[r2SCAN+rVV10] Sn(100) on KBr(110) (rock salt structure) (remark: this method failed a lab check: a work of adhesion's change between two substrates): work of separation = 0.28 J/m², work of adhesion (at most twice the metal's surface energy) = 0.28 J/m², contact angle = 122 degrees